First-principles data

amorphous Ga2O3, O atom (bonded to 3 Ga; 2.86 Å from the defect) at an O vacancy holding two H (charge 0; as two H on metals; the missing O was bonded to 3 Ga; nearest metals Ga at 1.8 Å, Ga at 1.9 Å, Ga at 2.0 Å, Ga at 2.8 Å and Ga at 3.2 Å) | r2SCAN meta-GGA (remark: not checked against measurements; a learned potential made the glass; with the core hole its sign may differ) | initial-state O 1s binding-energy shift (relative to its element's mean in the defect-free film): 0.05 eV | initial-state O 1s binding-energy shift (relative to the same atom without the defect): -0.04 eV
amorphous In-Zn oxide (In:Zn = 1:2), O atom (bonded to 2 In and 2 Zn; 2.08 Å from the defect) at an O vacancy holding two H (charge +2; as one H on metal and a hydroxyl; the missing O was bonded to 2 In and 2 Zn; nearest metals In at 2.1 Å, Zn at 2.1 Å, Zn at 2.4 Å, In at 2.8 Å and Zn at 3.0 Å) | r2SCAN meta-GGA (remark: not checked against measurements; a learned potential made the glass; without the cell's charged background, about 0.2 eV higher per unit of positive charge; with the core hole its sign may differ) | initial-state O 1s binding-energy shift (relative to its element's mean in the defect-free film): 0.42 eV | initial-state O 1s binding-energy shift (relative to the same atom without the defect): 0.36 eV
amorphous Ga-Zn oxide (Ga:Zn = 2:1), O atom (of a hydroxyl; neighbours Zn at 1.91 Å (which has 4 O), Ga at 2.03 Å (5 O); H at 0.974 Å; 0.97 Å from the defect) at interstitial H (charge +1; as a hydroxyl; nearest metals Zn at 2.4 Å, Zn at 2.5 Å, Ga at 2.6 Å, Zn at 2.7 Å and Ga at 3.0 Å) | r2SCAN meta-GGA (remark: not checked against measurements; a learned potential made the glass; includes a lasting rearrangement of the glass; without the cell's charged background, about 0.2 eV higher per unit of positive charge; with the core hole its sign may differ) | initial-state O 1s binding-energy shift (relative to its element's mean in the defect-free film): 0.41 eV | initial-state O 1s binding-energy shift (relative to the same atom without the defect): 0.89 eV
In-Ga-Zn oxide (amorphous, 3:2:1 metal atomic ratio), O atom (bonded to 2 In and 1 Ga; to 2 In and 2 Ga without the defect; 2.98 Å from the defect) at an O vacancy holding one H (charge +1; as H on metal; the missing O was bonded to 1 In, 1 Ga and 2 Zn; nearest metals Ga at 1.9 Å, Zn at 2.3 Å, In at 2.5 Å, Zn at 2.6 Å and Ga at 3.2 Å) | r2SCAN meta-GGA (remark: not checked against measurements; a learned potential made the glass; includes a lasting rearrangement of the glass; without the cell's charged background, about 0.2 eV higher per unit of positive charge; with the core hole its sign may differ) | initial-state O 1s binding-energy shift (relative to its element's mean in the defect-free film): -0.05 eV | initial-state O 1s binding-energy shift (relative to the same atom without the defect): -0.79 eV
amorphous In-Ga-Zn oxide (In:Ga:Zn = 2:3:1), O atom (bonded to 1 In and 2 Ga; 3.21 Å from the defect) at an O vacancy with one H 2.6 Å away (charge -1; as H on metal; the missing O was bonded to 3 In; the metals nearest to the vacant site are In at 1.5 Å, In at 2.0 Å, In at 2.3 Å, Ga at 3.1 Å and Zn at 3.2 Å) | r2SCAN meta-GGA (remark: not checked against measurements; a learned potential made the glass; metals trap two of the electrons, and in HSE06 such forms are almost never as stable as charge +1; without the cell's charged background, about 0.2 eV higher per unit of positive charge; with the core hole its sign may differ) | initial-state O 1s binding-energy shift (relative to its element's mean in the defect-free film): -0.08 eV | initial-state O 1s binding-energy shift (relative to the same atom without the defect): 0.06 eV
amorphous GaZnO_x (Ga/Zn = 1/1), O atom (bonded to 2 Ga and 2 Zn; 3.83 Å from the defect) at interstitial H (charge -1; as a hydroxyl; nearest metals Zn at 2.2 Å, Ga at 2.5 Å, Zn at 2.5 Å, Zn at 2.7 Å and Ga at 3.0 Å) | r2SCAN meta-GGA (remark: not checked against measurements; a learned potential made the glass; metals trap two of the electrons; without the cell's charged background, about 0.2 eV higher per unit of positive charge; with the core hole its sign may differ) | initial-state O 1s binding-energy shift (relative to its element's mean in the defect-free film): -0.15 eV | initial-state O 1s binding-energy shift (relative to the same atom without the defect): -0.11 eV
amorphous InZnO_x (In/Zn = 2/1), O atom (neighbours In at 2.07 Å (which has 5 O), In at 2.21 Å (5 O), In at 2.26 Å (6 O), In at 2.28 Å (6 O); 2.63 Å from the defect) at interstitial H (charge -1; as H on metal; nearest metals In at 1.8 Å, In at 1.9 Å, Zn at 2.9 Å, In at 3.0 Å and In at 3.2 Å) | r2SCAN meta-GGA (remark: not checked against measurements; a learned potential made the glass; usually not the lowest form at this charge; without the cell's charged background, about 0.2 eV higher per unit of positive charge; with the core hole its sign may differ) | initial-state O 1s binding-energy shift (relative to its element's mean in the defect-free film): -0.19 eV | initial-state O 1s binding-energy shift (relative to the same atom without the defect): -0.60 eV
In-Ga-Zn oxide (amorphous, 10:1:1 metal atomic ratio), O atom (bonded to 3 In and 1 Zn; 2.90 Å from the defect) at interstitial H (charge +1; as a hydroxyl; nearest metals In at 2.5 Å, In at 2.6 Å, In at 2.6 Å, In at 2.7 Å and In at 3.2 Å) | r2SCAN meta-GGA (remark: not checked against measurements; a learned potential made the glass; without the cell's charged background, about 0.2 eV higher per unit of positive charge; with the core hole its sign may differ) | initial-state O 1s binding-energy shift (relative to its element's mean in the defect-free film): 0.61 eV | initial-state O 1s binding-energy shift (relative to the same atom without the defect): 0.15 eV
glassy InGaZnO4, O atom (bonded to 1 In, 2 Ga and 1 Zn; to 3 In and 1 Ga without the defect; 1.86 Å from the defect) at an O vacancy with one H 3.4 Å away (charge -1; as H on metal; the missing O was bonded to 3 In and 1 Ga; the metals nearest to the vacant site are Ga at 1.5 Å, Zn at 1.9 Å, Ga at 2.2 Å, Zn at 3.2 Å and Ga at 3.3 Å) | r2SCAN meta-GGA (remark: not checked against measurements; a learned potential made the glass; metals trap two of the electrons, and in HSE06 such forms are almost never as stable as charge +1; without the cell's charged background, about 0.2 eV higher per unit of positive charge; with the core hole its sign may differ) | initial-state O 1s binding-energy shift (relative to its element's mean in the defect-free film): 0.48 eV | initial-state O 1s binding-energy shift (relative to the same atom without the defect): 0.29 eV
In-Ga-Zn oxide (amorphous, 2:1:3 metal atomic ratio), O atom (bonded to 1 In, 1 Ga and 2 Zn; to 2 In, 1 Ga and 2 Zn without the defect; 3.48 Å from the defect) at interstitial H (charge -1; as H on metal; nearest metals Zn at 1.9 Å, In at 1.9 Å, Zn at 2.1 Å, Zn at 2.2 Å and In at 3.4 Å) | r2SCAN meta-GGA (remark: not checked against measurements; a learned potential made the glass; usually not the lowest form at this charge; includes a lasting rearrangement of the glass; without the cell's charged background, about 0.2 eV higher per unit of positive charge; with the core hole its sign may differ) | initial-state O 1s binding-energy shift (relative to its element's mean in the defect-free film): 0.20 eV | initial-state O 1s binding-energy shift (relative to the same atom without the defect): 0.07 eV
In-Ga-Zn oxide (amorphous, 1:4:1 metal atomic ratio), O atom (bonded to 2 Ga and 1 Zn; to 1 In, 2 Ga and 1 Zn without the defect; 1.93 Å from the defect) at an O vacancy (charge +2; the missing O was bonded to 1 In and 3 Ga; nearest metals Ga at 2.1 Å, Ga at 2.2 Å, Ga at 2.3 Å, In at 2.5 Å and Ga at 3.1 Å) | r2SCAN meta-GGA (remark: not checked against measurements; a learned potential made the glass; includes a lasting rearrangement of the glass; without the cell's charged background, about 0.2 eV higher per unit of positive charge; with the core hole its sign may differ) | initial-state O 1s binding-energy shift (relative to its element's mean in the defect-free film): 0.34 eV | initial-state O 1s binding-energy shift (relative to the same atom without the defect): 0.41 eV
amorphous InGaO_x (In/Ga = 1/1), O atom (bonded to 2 In and 1 Ga; 3.95 Å from the defect) at an O vacancy holding one H (charge -1; as H on metal; the missing O was bonded to 1 In and 2 Ga; nearest metals Ga at 2.0 Å, Ga at 2.2 Å, In at 2.3 Å, In at 2.8 Å and In at 3.5 Å) | r2SCAN meta-GGA (remark: not checked against measurements; a learned potential made the glass; metals trap two of the electrons, and in HSE06 such forms are almost never as stable as charge +1; includes a lasting rearrangement of the glass; without the cell's charged background, about 0.2 eV higher per unit of positive charge; with the core hole its sign may differ) | initial-state O 1s binding-energy shift (relative to its element's mean in the defect-free film): 0.01 eV | initial-state O 1s binding-energy shift (relative to the same atom without the defect): 0.18 eV
amorphous GaZnO_x (Ga/Zn = 5/1), O atom (bonded to 2 Ga and 1 Zn; 3.02 Å from the defect) at an O vacancy (charge +2; the missing O was bonded to 3 Ga; nearest metals Ga at 1.5 Å, Ga at 2.0 Å, Ga at 2.8 Å, Ga at 3.0 Å and Ga at 3.4 Å) | r2SCAN meta-GGA (remark: not checked against measurements; a learned potential made the glass; without the cell's charged background, about 0.2 eV higher per unit of positive charge; with the core hole its sign may differ) | initial-state O 1s binding-energy shift (relative to its element's mean in the defect-free film): -0.80 eV | initial-state O 1s binding-energy shift (relative to the same atom without the defect): -0.89 eV
amorphous InGaO_x (In/Ga = 2/1), O atom (bonded to 1 In and 3 Ga; to 3 Ga without the defect; 2.79 Å from the defect) at an O vacancy holding one H (charge -1; as H on metal; the missing O was bonded to 2 In and 2 Ga; nearest metals In at 1.9 Å, Ga at 1.9 Å, Ga at 2.1 Å, In at 2.6 Å and Ga at 3.5 Å) | r2SCAN meta-GGA (remark: not checked against measurements; a learned potential made the glass; metals trap two of the electrons, and in HSE06 such forms are almost never as stable as charge +1; without the cell's charged background, about 0.2 eV higher per unit of positive charge; with the core hole its sign may differ) | initial-state O 1s binding-energy shift (relative to its element's mean in the defect-free film): 0.54 eV | initial-state O 1s binding-energy shift (relative to the same atom without the defect): -0.03 eV
amorphous In-Ga-Zn oxide (In:Ga:Zn = 5:1:6), O atom (bonded to 3 In and 1 Zn; 3.24 Å from the defect) at an O vacancy with one H 3.2 Å away (charge -1; as H on metal; the missing O was bonded to 1 In, 1 Ga and 1 Zn; the metals nearest to the vacant site are In at 1.7 Å, In at 2.0 Å, In at 2.3 Å, Zn at 2.3 Å and Zn at 3.7 Å) | r2SCAN meta-GGA (remark: not checked against measurements; a learned potential made the glass; the structure isn't a minimum in HSE06; metals trap two of the electrons, and in HSE06 such forms are almost never as stable as charge +1; without the cell's charged background, about 0.2 eV higher per unit of positive charge; with the core hole its sign may differ) | initial-state O 1s binding-energy shift (relative to its element's mean in the defect-free film): -0.21 eV | initial-state O 1s binding-energy shift (relative to the same atom without the defect): -0.09 eV
amorphous InGaO_x (In/Ga = 1/5), O atom (bonded to 3 Ga; 2.77 Å from the defect) (the higher in shift of 2 such) at an O vacancy with one H 2.9 Å away (charge -1; as H on metal; the missing O was bonded to 4 Ga; the metals nearest to the vacant site are Ga at 1.4 Å, Ga at 1.5 Å, Ga at 2.4 Å, Ga at 3.5 Å and Ga at 3.8 Å) | r2SCAN meta-GGA (remark: not checked against measurements; a learned potential made the glass; metals trap two of the electrons, and in HSE06 such forms are almost never as stable as charge +1; without the cell's charged background, about 0.2 eV higher per unit of positive charge; with the core hole its sign may differ) | initial-state O 1s binding-energy shift (relative to its element's mean in the defect-free film): 0.56 eV | initial-state O 1s binding-energy shift (relative to the same atom without the defect): -0.22 eV